Mn3Ir (P63/mmc), (10-10) surface, 13.4 Å film / MACE-MPA-0 (machine-learned potential) / surface formation energy 2.6 J/m^2